rev-vdW-DF2 run on titanium substituted for one ruthenium atom 0.2 Å beneath the CsCl-type RuSi(110) surface terminated by both ruthenium and silicon finished: perpendicular height of titanium measured from the outermost atoms of the clean surface = 0.08 angstrom, Ti displacement from the ideal lattice site = 0.25 angstrom, shortest Ti–Si distance = 2.65 angstrom, shortest Ti–Ru distance = 2.91 angstrom, q_Bader(Ti) = 1.20 e, max. host atom displacement = 0.18 angstrom
rev-vdW-DF2 run on Mo(C₂H₅)Br₃/Mo(110) adsorption system (remark: some starts fell apart, so it may be short-lived) finished: shortest Mo(adsorbate)–Mo(surface) bond length = 2.55 angstrom, shortest Br–Mo bond length between adsorbate and surface = 2.71 angstrom, shortest C–Mo bond length between adsorbate and surface = 2.57 angstrom, maximum Mo-Br bond length within the adsorbate = 2.88 angstrom, maximum Mo-C bond length within the adsorbate = 2.57 angstrom, length of the C–C bond in the adsorbed state = 1.53 angstrom
scalar-relativistic r2SCAN run on Nb–Tc pair (neutral atoms, isolated), lowest state found, positive when the dipole vector (− to +) points toward Tc finished: dipole moment at R = 1.3 Å = -0.66 D, dipole moment at R = 1.4 Å = -0.61 D, dipole moment at R = 1.5 Å = -0.62 D, dipole moment at R = 1.6 Å = -0.62 D, dipole moment at R = 1.8 Å = -0.67 D, dipole moment at R = 2 Å = -1.10 D
RPBE on rescaled rev-vdW-DF2 geometries run on single Ta_Ru defect on a site 3.9 Å under the stepped (101̄5) surface of Ru (remark: the same calculation in rev-vdW-DF2 missed its lab check on pure metals) finished: Ta-for-Ru substitution energy vs. solid tantalum and ruthenium = -0.88 eV
r2SCAN+rVV10 run on pseudomorphic Os on bare WC(0001), ending in W (remark: this method missed its lab check on wetting) finished: formation energy per atom of monolayer 1 relative to the unstrained bulk metal (negative = wetting) = -0.08 eV, ΔEf (ML 2) per atom vs. unstrained bulk metal = 0.63 eV, ΔEf (ML 3) per atom vs. unstrained bulk metal = 0.16 eV, excess surface energy of the monolayer-covered substrate over the bare substrate, bulk-metal reference = -0.18 J/m², Eb per atom at 1 ML vs. free atoms (positive = bound) = 8.64 eV
RPBE//rev-vdW-DF2 run on formation of CO* and H* from HCO* on the Mo/N-terminated β-Mo₂N(001) slab finished: intrinsic activation energy of the surface step, from the adsorbed reactant = 0.34 eV
B2GP-PLYP-D3(BJ)//ωB97X-D3(BJ) run on dipolar dissociation (DD) channel e⁻ + TaCl₅(NH₃) → Cl⁻ + [TaCl₄(NH₃)]⁺ + e⁻ (gas phase) (remark: not checked against measurements) finished: thermochemical onset at 0 K = 6.92 eV
harmonic transition-state theory on optB88-vdW//rev-vdW-DF2 run on scission of surface-bound CH₃C(CH)CH into surface-bound CH₃CCH and CH on W(110) (remark: the same calculation in rev-vdW-DF2 missed its lab check on barriers) finished: lg(k_fwd/s⁻¹) at 200 °C = 10.8, lg(k_fwd/s⁻¹) at 300 °C = 11.2, lg(k_fwd/s⁻¹) at 400 °C = 11.5, log10 of the backward rate constant in site⁻¹ s⁻¹ at 300 °C and unit coverages = -2.5
r2SCAN with semicore states run on glassy InGaZnO₄, O atom (bonded to 1 In, 1 Ga and 2 Zn at 1.83 to 2.28 Å), sample 2, generated by quenching, no defect introduced (remark: such values missed their lab check; a learned potential made the glass) finished: ¹⁷O C_Q = 2.06 MHz
transition-state theory on r2SCAN+rVV10 run on B- and P-doped silica glass with B:P:Si = 3:2:14 (simulated as Si₂₈B₆P₄O₇₅), reaction P-O + H2O → P-OH + H-O of one molecule with one P-O bond, for one 1.58 Å P–O bond chosen for a low-energy transition state, attacked P bonded to 4 O, leaving O bonded to 1 P and 1 Si with a bond angle of 131° (remark: not checked against measurements; the glass is a bond-switching model; other bonds change too; the highest of 3 saddles; the H passes by way of another atom; includes the molecule's move from another atom, where it may react more easily; rough, as the saddle's unstable mode wasn't resolved; a higher saddle may lie on the way; no tunnelling or back reaction) finished: log₁₀(k0/s⁻¹) at 25 °C, with the zero-point term absorbed into the prefactor k0 = 13.5, log10 of the reaction rate constant k in s⁻¹ at 400 °C, starting from the molecular precursor state beside the bond = 3.9, log₁₀(k0/s⁻¹) at 400 °C, with the zero-point term absorbed into the prefactor k0 = 13.4, log10 of the reaction rate constant k in s⁻¹ at 900 °C, starting from the molecular precursor state beside the bond = 8.0, log₁₀(k0/s⁻¹) at 900 °C, with the zero-point term absorbed into the prefactor k0 = 13.4
CCSD(T)//PBE0-D3(BJ) run on gas-phase reaction [MoH5]2 → 2 MoH5 (remark: not checked against measurements) finished: enthalpy of dissociation at 298 K = 350.6 kJ mol⁻¹
ωB97M-V/C-PCM//B3LYP-D4 run on the aqueous cleavage of the Zn-O bond of Zn(OH)(H2O)2-OZn(OH)(H2O)2 (a cluster model of an oxide of In, Ga, Zn or Sn, such as IGZO or ITO) by acetic acid, 3 further explicit waters, etchant at 1 mol/L, a path on which the metal first binds the new group (remark: this method missed its lab check; the metal has fewer neighbors than in many solids, so may react far more easily than its film; the metal may hold too few waters; ωB97M-V's barriers on metals are below measured ones; forms with a further bridge, which can be much lower, were left out) finished: free energy of activation ΔG_act (25 °C, max. rise from reactants or any prior minimum) = 31.4 kJ mol⁻¹, log10 of the Eyring rate constant per bond (s⁻¹) at 25 °C and 1 M etchant = 7.3
r2SCAN meta-GGA run on Ir (Fm3̄m), pair of carbon and hydrogen interstitials, 108-site cell, pair separation 4.70 Å, no common host neighbours, C with 6 and H with 6 Ir neighbours (remark: not checked against measurements) finished: Eb (positive if bound) = -0.019 eV
HSE06 ΔSCF on r2SCAN+rVV10 geometries run on am-SiO₂ with a surface OH concentration of 4.1 per nm², surface O atom (bonded to Si, and to Sn of the adsorbate; 0.2 Å below the adsorbate-free surface's top heavy atom; one of 2 alike) beside the adsorbed product of the step O-H* + O-Sn(NMe2)3* → (O)2Sn(NMe2)2* + HNMe2 (earlier: Sn(NMe2)4 binds at O-H and loses NMe2 as HNMe2), θ = 0.69 nm⁻² (remark: its lab check passed, but had no case like this; one small patch, and a learned potential made the glass; the surface is metastable, as it has a lower form; the product may have lower forms) finished: BE(O 1s) relative to E_vac of the surface prior to adsorption (single-line experimental calibration) = 537.44 eV, oxygen 1s core-electron binding energy shift (ΔCEBE) from the same level in the substrate = -0.73 eV
B2GP-PLYP-D3(BJ)//ωB97X-D3(BJ) run on the gas-phase dissociative electron attachment e⁻ + BBr3(OMe2) → BBr2(OMe2)⁻ (as loosely held pieces) + Br (remark: not checked against measurements) finished: thermochemical onset at 0 K = 3.04 eV
r2SCAN+rVV10 run on Si(111) terminated with one F per outermost Si atom, etch step (*Si)3SiF + H(g) → (*Si)2SiHF + *Si• (H• breaking the Si-Si back bond), 1.15 nm² surface cell (remark: not checked against measurements; its electronic state is in doubt) finished: energy of the product relative to the separated reactants = -0.96 eV
scalar-relativistic MP2 run on free pair of neutral chlorine atoms, pair energy minus the sum of the isolated-atom energies, lowest state found (remark: not checked against measurements) finished: E_int at R = 0.35 Å = 1822.6 eV, E_int at R = 0.4 Å = 1290.7 eV, E_int at R = 0.45 Å = 939.1 eV, E_int at R = 0.5 Å = 703.6 eV, E_int at R = 0.6 Å = 426.7 eV, E_int at R = 0.7 Å = 279.5 eV
r2SCAN-D4//ωB97X-D3(BJ) run on gas-phase ion-pair dissociation e⁻ + HCN → CN⁻ + H⁺ + e⁻, parent molecule: hydrogen cyanide (remark: not checked against measurements) finished: thermochemical onset at 0 K = 15.13 eV
ωB97M-V/SMD//B3LYP-D4 run on the third transition state in the aqueous cleavage of the Si-N bond of Si(NH2)3-NHSiH3 (a cluster model of silicon nitride) by H2PO4⁻, 3 further explicit waters, etchant at 1 mol/L, associative path; at this point: Si-N breaks finished: WBI of the Si–N bond to the leaving group = 0.12, IAO net charge q(Si) of the central atom = 1.79 e, q_IAO(leaving N) = -1.00 e
one-shot HSE06 on r2SCAN+rVV10 orbitals and geometries run on free-standing HfO₂ slab (parent phase: cubic Fm-3m, orientation: (111), cation layers: 5), adsorbate density 4 H₂O/44 Å² on each face (remark: not checked against measurements) finished: polymorph energy of the bulk from which the slab was cut, measured from the monoclinic (P21/c) bulk = 238.1 meV per cation
DFT-LDA run on wurtzite Al₀.₇₅Sc₀.₂₅N:Si with 6.25% cation-site substitution and 2.08% of cation sites vacant for charge compensation, (0001) film, biaxial strain ε = +1%, one Al₃₂Sc₁₂Si₃N₄₈ quasirandom cell, no domain walls (remark: the same calculation in r2SCAN+rVV10 missed its lab check) finished: piezoelectric modulus d33,f of a laterally clamped film along the surface normal = 14.35 pm/V
HSE06 hybrid DFT run on V_O defect in amorphous In-Ga-Zn oxide, In/Ga/Zn = 1/1/2, sample #2, 162 atoms (remark: a learned potential made the glass; not checked against measurements; the RPA puts such levels lower in energy) finished: (+2/0) charge transition level below the conduction band minimum, between the most stable site of each charge state = -0.19 eV
r2SCAN+rVV10 run on substrate-free Hf₀.₅Zr₀.₅O₂ film 6 cation layers thick, cut parallel to the (1̄11) plane of the monoclinic P21/c crystal, Hf and Zr in alternate planes, bare, doped with 1 Ge for Hf per 44 Å² cell, dopants in the middle layers (remark: not checked against measurements; the k-mesh can miss a band edge) finished: two-surface average ionization energy (IE) = 6.83 eV, electron affinity averaged over both surfaces = 3.15 eV, theoretical band-gap energy (counting any surface states) = 3.69 eV
ωB97X-D3(BJ) run on gaseous AsFCl⁺, singlet, cation of: chlorofluoroarsenic finished: zero-point energy = 0.099 eV